{"formula": "Rh2 W1 Zn1", "sg": "P4/mmm", "xc": "r²SCAN", "nearest-neighbour bond length d(Rh–Zn) [Å]": 2.63, "nearest-neighbour bond length d(W–Rh) [Å]": 2.69}
{"formula": "CsTi(C2O4)2·5H2O", "sg": "P21/m", "xc": "r2SCAN+U+rVV10", "nearest-neighbour bond length d(H–O) [Å]": 0.97, "nearest-neighbour bond length d(C–O) [Å]": 1.24, "nearest-neighbour bond length d(Ti–O) [Å]": 2.07, "nearest-neighbour bond length d(Cs–O) [Å]": 3.07}
{"formula": "CaMnF4", "sg": "C2/c", "xc": "r2SCAN+U", "nearest-neighbour bond length d(Mn–F) [Å]": 2.05, "nearest-neighbour bond length d(Ca–F) [Å]": 2.31}
{"formula": "Eu2CuGe4O12", "sg": "P-1", "xc": "r²SCAN", "nearest-neighbour bond length d(Ge–O) [Å]": 1.73, "nearest-neighbour bond length d(Cu–O) [Å]": 1.94, "nearest-neighbour bond length d(Eu–O) [Å]": 2.30}
{"formula": "C20H42S2", "sg": "P-1", "xc": "r2SCAN+rVV10", "nearest-neighbour bond length d(C–H) [Å]": 1.09, "nearest-neighbour bond length d(H–S) [Å]": 1.35}
{"formula": "Li1 Mo2 O12 Y5", "sg": "Cm", "xc": "r2SCAN+U", "nearest-neighbour bond length d(Li–O) [Å]": 1.84, "nearest-neighbour bond length d(Mo–O) [Å]": 1.97, "nearest-neighbour bond length d(Y–O) [Å]": 2.20}
{"formula": "Ba4RhI5", "sg": "C2/m", "xc": "r2SCAN+rVV10", "nearest-neighbour bond length d(Ba–Rh) [Å]": 3.09, "nearest-neighbour bond length d(Ba–I) [Å]": 3.40}
{"formula": "Ba1 Cu1 S4 Sn2", "sg": "Cmcm", "xc": "r²SCAN", "nearest-neighbour bond length d(Cu–S) [Å]": 2.32, "nearest-neighbour bond length d(Sn–S) [Å]": 2.72, "nearest-neighbour bond length d(Ba–S) [Å]": 3.19}